First-principles data

* As2 Ga1 In1 (space group P3m1, #156): HSE06 calculated direct band gap 0.411 eV [experiment: Ga0.5In0.5As (alloy, F-43m): band gap 0.72 eV (polycrystal, 300 K, direct, n = 5e16 to 2.5e18 cm-3, photoconductivity)]
* LuNiIn2 (space group Cmcm): PBEsol heat of formation -0.45 eV per atom
* Nb3Ru6Ti2Al (space group Immm): r2SCAN V/N 14.9 Å³/atom
* Co1 Cu1 O4 (space group I4₁md, #109): PBEsol V/N 9.0 Å³/atom